DFT results

[HSE06 ΔSCF on r2SCAN+rVV10 geometries] pristine (10-10)-oriented slab of wurtzite-phase ZnO, Zn atom (in C2H5Zn; bonded to C, and to O of the surface) of the adsorbed product of the step ZnEt2 → ZnEt* + Et*, coverage 0.75 per nm² (remark: not checked against measurements; the product may have lower forms): ΔE_B(Zn 2p3/2) relative to Zn bonded to 2 C in gas-phase DEZ = -0.75 eV